Crystal	Symmetry	Case	Functional	Remark	Result
tetragonal GaTiSbO6	P42nm	-	r²SCAN	without LO-TO splitting	ω_max(Γ) 805 1/cm
orthorhombic Ca3SbAs	Pmmn	-	HSE06	-	high-frequency dielectric constant 8.20; refr. index 2.86; birefringence Δn 0.093; optical reflectivity at photon energies below Eg 0.233; electronic contribution to the polarizability 25.0 Å³ per formula unit
BiRhS	P213	-	r²SCAN	signs depend on the cell's orientation	electrooptic constant r41 1.57 pm/V
hexagonal Y3MgAlS7	P63	holes	r2SCAN+SOC	-	Seebeck coefficient S at T = 900 K and doping concentration 1e+18 cm⁻³ 686 μV K⁻¹; Seebeck coefficient S at T = 900 K and doping concentration 1e+19 cm⁻³ 488 μV K⁻¹; Seebeck coefficient S at T = 900 K and doping concentration 1e+20 cm⁻³ 294 μV K⁻¹; Seebeck coefficient S at T = 900 K and doping concentration 1e+21 cm⁻³ 117 μV K⁻¹